gaseous Cu(NMe2)2, name: bis(dimethylamido)copper / binary-encounter-Bethe (BEB) theory on Hartree-Fock orbitals with an ωB97M-V threshold (remark: not checked against measurements; its ionization threshold is unsure) / ⟨σ_ion v⟩ for Maxwellian electrons at kT_e = 2 eV: 8.5e-16 m³/s / ⟨σ_ion v⟩ for Maxwellian electrons at kT_e = 3 eV: 4.8e-15 m³/s / ⟨σ_ion v⟩ for Maxwellian electrons at kT_e = 5 eV: 2.6e-14 m³/s / ⟨σ_ion v⟩ for Maxwellian electrons at kT_e = 10 eV: 1.2e-13 m³/s